Calculated properties

Calculations on Ba3PbO5 (P-43m) with HSE06 yield a lattice constant a of 5.757 Å, a density of 6.084 g/cm³, a mean distance to the nearest neighbour of 2.348 Å and a mean distance from Ba to its 6 nearest neighbours of 2.743 Å.